Cs10Cu9Br6Cl14 in P-1 / DFT (r2SCAN) / calculated least direct gap: 0.52 eV
Lu₃Rb₂SbS₄ in R3̄m, #166 / hybrid DFT (HSE06) / calculated least direct gap: 1.55 eV
lead manganese chloride (PbMnCl₆) in R3̄, #148 / r2SCAN+U / calculated least direct gap: 0.91 eV
LiAgF6 in Fm-3m / DFT (PBE) / calculated least direct gap: 1.10 eV
HgBiOS in C2/m, #12 / hybrid DFT (HSE06) / calculated least direct gap: 2.48 eV
lanthanum gadolinium aluminum oxide (LaGdAl₂O₆) in Pmn2₁, #31 / DFT (r2SCAN) / calculated least direct gap: 4.39 eV
LaPS in Pnma, #62 / DFT (r2SCAN) / calculated least direct gap: 0.84 eV
beryllium manganese oxide (BeMn₂O₄) in P2₁/c, #14 / r2SCAN+U / calculated least direct gap: 0.97 eV